{"formula": "Ga2O3 in the amorphous state", "case": "O atom (bonded to 3 Ga; 3.80 Å from the defect) at an O vacancy (charge +2; the missing O was bonded to 4 Ga; nearest metals Ga at 2.0 Å, Ga at 2.1 Å, Ga at 2.5 Å, Ga at 2.7 Å and Ga at 3.1 Å)", "xc": "LAK on r2SCAN geometries", "remark": "such values missed their lab check; a learned potential made the glass", "electric quadrupole coupling constant C_Q of the O-17 nucleus [MHz]": 6.26}
{"formula": "a Si dangling bond (backed by three C) near the interface of Al2O3 on 4H-SiC(0001)", "case": "0.8 Å into the 4H-SiC from interface 1, the Si face, (0001), of 4H-SiC against Al2O3, total charge 0, reaction: Si• + NH3 → Si-NH2 + H", "xc": "r²SCAN", "remark": "one path at one site in one model; an end point may not be fully relaxed; the path dips below its start; not checked against measurements", "IS energy referenced to the separated reactants, neutral dangling bond and gas-phase NH3 [eV]": 0.21}